Calculated properties

* MgNi4P2 (space group R-3m, No. 166): GGA-PBEsol (remark: without LO-TO splitting) top optical phonon 395 cm-1
* ordered GaP0.875As0.125 (space group Fmm2, No. 42), neutral antisite As on the Ga sublattice (site 4 of 4), 32-atom cell: HSE06 hybrid DFT calculated widest gap near the Fermi level 0.632 eV, calculated gap between filled and empty levels 0.632 eV
* SrSc2O4 (space group Cmcm), Bi substituting for Sc, 1 in 12: MS-PBEl (remark: doubtful: it includes the strain energy of another functional's geometry) substitution energy 6.7 eV
* TiS (space group P63/mmc, No. 194), C incorporated on the S sublattice, 1 in 18: r2SCAN+SOC substitution energy 2.5 eV
* Y3GeTe2 (space group Immm), (100) surface, 8.4 Å film: SOGGA (remark: doubtful: it includes the strain energy of another functional's geometry) surface energy 1.1 J/m2
* Sr3Ga2Sn3 (space group P21/m, No. 11), Zn incorporated on the Sn sublattice (9-fold site), 1 in 12: r2SCAN meta-GGA substitution energy 0.8 eV
* LiAg2Cl3 (space group I4/mmm, No. 139): r2SCAN meta-GGA bulk modulus 45 GPa
* Pd4Mg3Al (space group Im-3m, No. 229): HSE06 hybrid DFT (remark: doubtful: it includes the strain energy of another functional's geometry) energy of formation -0.9 eV/atom
* Pb4Cd2SnTe7 (space group Cm, No. 8), Sb incorporated on the Pb sublattice (site 2 of 4), 1 in 12: MACE-MPA-0 (machine-learned potential) substitution energy 0.6 eV
* Zr2PtGa3 (space group P63/mmc), neutral Pt vacancy, 36-atom cell: N12 density of states within about 0.4 eV of the Fermi level 0.816 states/eV per atom
* Co4Pt3Mn2 (space group C2/m, No. 12): PBEsol+DMFT largest lasting moment of a d shell in the paramagnet 3.360 μB, largest instantaneous moment of a d shell 3.578 μB
* YNi2Ga(11-20) surface (space group R-3m, No. 166), 12.3 Å film: r2SCAN meta-GGA work function 4.2 eV
* GeTe2 (space group C2/c, No. 15): HSE06 hybrid DFT calculated band gap 0.4 eV; vs observed: GeTe2 (amorphous): optical gap 0.85 eV (film, as-deposited by vacuum evaporation, Tauc plot)
* ScPb2BiO6 (space group P21/c), (010) surface, 11.7 Å film: r2SCAN+rVV10 surface energy 1.2 J/m2
* TaW3S5Te3 (space group Pm), neutral Ta-on-Te antisite (site 2 of 3), 24-atom cell: r2SCAN+rVV10 density of states within about 0.4 eV of the Fermi level 0.157 states/eV per atom
* YbMgGe (space group Pnma), neutral H interstitial, 24-atom cell, from the pure elements: HSE06 hybrid DFT (remark: doubtful: it includes the strain energy of another functional's geometry) defect formation energy 0.3 eV
* SrCaSiO4 (space group P21/m, No. 11), neutral interstitial Li atom, 28-atom cell: LAK calculated widest gap near the Fermi level 5.301 eV, calculated gap between filled and empty levels 0.000 eV
* MgCrO4 (space group C2/m), neutral O vacancy (site 2 of 5), 24-atom cell: HSE06 hybrid DFT largest shift of a host atom 0.330 Å
* ordered Zr0.4Ti0.6N(010) surface (space group Immm, No. 71), 8.8 Å film: r2SCAN+SOC work function 2.4 eV
* AuCu14Zn (space group Amm2, No. 38), neutral interstitial C atom, 48-atom cell: r2SCAN meta-GGA largest shift of a host atom 0.125 Å
* Pt3AuZn4 (space group P4/mmm, No. 123), Ni incorporated on the Pt sublattice (site 2 of 2), 1 in 12: r2SCAN meta-GGA substitution energy 0.8 eV
* SrH2PbO2Br2(010) surface (space group Cm, No. 8), 4.0 Å film: GGA-PBEsol ionization energy 5.8 eV
* LaYGeSe (space group R3m), (11-20) surface, 8.4 Å film: WC (remark: doubtful) work function 3.4 eV
* ordered Ga0.75Al0.25As0.5Sb0.5(010) surface (space group Cm, No. 8), 10.5 Å film: DFT-LDA ionization energy 4.9 eV
* Co2Ag3Cu (space group P3m1), (11-20) surface, 6.7 Å film: r2SCAN meta-GGA work function 4.2 eV
* LiRuO3(001) surface (space group P21/m, No. 11), 21.3 Å film: DFT-LDA (remark: doubtful: it includes the strain energy of another functional's geometry) surface energy 1.1 J/m2
* TaRh (space group P4/nmm, No. 129), neutral vacancy on the Ta sublattice, 32-atom cell: GGA-PBEsol density of states within about 0.4 eV of the Fermi level 0.851 states/eV per atom
* KHTeOF4 (space group P21, No. 4), neutral vacancy on the F sublattice (site 3 of 4), 32-atom cell, from the pure elements: GGA-PBEsol defect formation energy 4.5 eV
* ZrTa2NbN4 (space group P4mm): PET-MAD-S 1.6 (machine-learned potential) bulk modulus 263 GPa
* SrCu2SiS4 (space group I-42m, No. 121): r2SCAN meta-GGA hole mass (harmonic mean over directions) 0.749 m_e
* AgBiW2O8 (space group I-4, No. 82), neutral O self-interstitial, 24-atom cell, from the pure elements: HSE06 hybrid DFT (remark: doubtful: it includes the strain energy of another functional's geometry) defect formation energy 3.5 eV
* Y4N3(11-20) surface (space group R-3m, No. 166), 8.6 Å film: HISS calculated band gap 0.0 eV